[r2SCAN+rVV10] substrate-free Hf₀.₅Zr₀.₅O₂ film 6 cation layers thick, cut parallel to the (100) plane of the antipolar Pbca crystal, indexed on a 10.0 × 5.2 × 5.1 Å cell, Hf and Zr in alternate planes, in-plane lattice relaxed, with areas as cut, bare (remark: not checked against measurements): mean metal–ligand bond distance ⟨d⟩ in metal layer 1 numbered from the surface and averaged over the two faces = 2.080 Å, mean metal–ligand bond distance ⟨d⟩ in metal layer 2 numbered from the surface and averaged over the two faces = 2.139 Å, mean metal–ligand bond distance ⟨d⟩ in metal layer 3 numbered from the surface and averaged over the two faces = 2.146 Å
[r2SCAN+rVV10] isolated slab of 6 cation layers cleaved from bulk rutile TiO₂ (P42/mnm) along the (100) plane, both faces substituted, each with 3 × (NH instead of O) per 54 Å², 2×2 cell (remark: not checked against measurements; sensitive to the arrangement of H): average bond distance in metal layer 1 counting from the face with the higher vacuum energy = 1.907 Å, average bond distance in metal layer 2 counting from the face with the higher vacuum energy = 1.951 Å, average bond distance in metal layer 3 counting from the face with the higher vacuum energy = 1.951 Å, average bond distance in metal layer 4 counting from the face with the higher vacuum energy = 1.950 Å, average bond distance in metal layer 5 counting from the face with the higher vacuum energy = 1.951 Å, average bond distance in metal layer 6 counting from the face with the higher vacuum energy = 1.907 Å
[r2SCAN+rVV10] unsupported 8-cation-layer (110) slab cleaved from ferroelectric o-ZrO₂ (Pca21), uncapped slab with 1×2 periodicity, polar axis ∥ c (remark: not checked against measurements): mean metal–ligand bond distance ⟨d⟩ in metal layer 1 numbered from the surface and averaged over the two faces = 2.075 Å, mean metal–ligand bond distance ⟨d⟩ in metal layer 2 numbered from the surface and averaged over the two faces = 2.143 Å, mean metal–ligand bond distance ⟨d⟩ in metal layer 3 numbered from the surface and averaged over the two faces = 2.144 Å, mean metal–ligand bond distance ⟨d⟩ in metal layer 4 numbered from the surface and averaged over the two faces = 2.148 Å
[r2SCAN+rVV10] freestanding (011)-oriented monoclinic HfO₂ (P21/c) thin film with a thickness of 8 cation layers, relaxed in-plane lattice parameters, as-cut surface areas, clean surfaces (remark: not checked against measurements): mean metal–ligand bond distance ⟨d⟩ in metal layer 1 numbered from the surface and averaged over the two faces = 2.061 Å, mean metal–ligand bond distance ⟨d⟩ in metal layer 2 numbered from the surface and averaged over the two faces = 2.118 Å, mean metal–ligand bond distance ⟨d⟩ in metal layer 3 numbered from the surface and averaged over the two faces = 2.124 Å, mean metal–ligand bond distance ⟨d⟩ in metal layer 4 numbered from the surface and averaged over the two faces = 2.127 Å
[r2SCAN+rVV10] free-standing rock-salt (Fm-3m) GaN(100) slab with 12 cation layers, no adsorbates (remark: not checked against measurements): mean metal–ligand bond distance ⟨d⟩ in metal layer 1 numbered from the surface and averaged over the two faces = 2.100 Å, mean metal–ligand bond distance ⟨d⟩ in metal layer 2 numbered from the surface and averaged over the two faces = 2.110 Å, mean metal–ligand bond distance ⟨d⟩ in metal layer 3 numbered from the surface and averaged over the two faces = 2.107 Å, mean metal–ligand bond distance ⟨d⟩ in metal layer 4 numbered from the surface and averaged over the two faces = 2.108 Å, mean metal–ligand bond distance ⟨d⟩ in metal layer 5 numbered from the surface and averaged over the two faces = 2.108 Å, mean metal–ligand bond distance ⟨d⟩ in metal layer 6 numbered from the surface and averaged over the two faces = 2.108 Å
[r2SCAN+rVV10] a free-standing (0001) film of 10 cation layers cut from wurtzite (P63mc) AlN, 2×2 cell, with 3 × (F⁻ added on the positive face and H⁺ added on the negative face) per 33 Å² cell (remark: not checked against measurements): layer-averaged bond length for cation layer 1 (layer 1 at the positive polar face) = 1.855 Å, layer-averaged bond length for cation layer 2 (layer 1 at the positive polar face) = 1.892 Å, layer-averaged bond length for cation layer 3 (layer 1 at the positive polar face) = 1.890 Å, layer-averaged bond length for cation layer 4 (layer 1 at the positive polar face) = 1.890 Å, layer-averaged bond length for cation layer 5 (layer 1 at the positive polar face) = 1.890 Å, layer-averaged bond length for cation layer 6 (layer 1 at the positive polar face) = 1.889 Å
[r2SCAN+rVV10] free-standing rock-salt (Fm-3m) ZnO(110) slab with 16 cation layers, no adsorbates (remark: not checked against measurements): mean metal–ligand bond distance ⟨d⟩ in metal layer 1 numbered from the surface and averaged over the two faces = 2.072 Å, mean metal–ligand bond distance ⟨d⟩ in metal layer 2 numbered from the surface and averaged over the two faces = 2.105 Å, mean metal–ligand bond distance ⟨d⟩ in metal layer 3 numbered from the surface and averaged over the two faces = 2.133 Å, mean metal–ligand bond distance ⟨d⟩ in metal layer 4 numbered from the surface and averaged over the two faces = 2.127 Å, mean metal–ligand bond distance ⟨d⟩ in metal layer 5 numbered from the surface and averaged over the two faces = 2.130 Å, mean metal–ligand bond distance ⟨d⟩ in metal layer 6 numbered from the surface and averaged over the two faces = 2.129 Å
[r2SCAN+rVV10] free-standing α-Ga₂O₃(0001) slab (corundum, R3̄c) with 8 cation layers, bare slab, Miller indices for a 5.0 × 5.0 × 13.4 Å cell (remark: not checked against measurements): mean metal–ligand bond distance ⟨d⟩ in metal layer 1 numbered from the surface and averaged over the two faces = 1.891 Å, mean metal–ligand bond distance ⟨d⟩ in metal layer 2 numbered from the surface and averaged over the two faces = 1.988 Å, mean metal–ligand bond distance ⟨d⟩ in metal layer 3 numbered from the surface and averaged over the two faces = 1.988 Å, mean metal–ligand bond distance ⟨d⟩ in metal layer 4 numbered from the surface and averaged over the two faces = 1.983 Å